Q: What does HSE06 give for Li₂BaSrSb₂ [P3̄m1, No. 164] (remark: without LO-TO splitting)?
A: The top optical phonon is 347 cm-1.